Computed values

Na2BeGeSe3S (space group P1), -1.5% biaxial strain in the (001) plane by PET-OMat-S (machine-learned potential) → V/N 24 Å³/atom
AlInGa4PAs5 (space group Pmm2) by PBEsol (remark: doubtful) → average ε∞ 12.75, static refractive index n(0) averaged over directions 3.571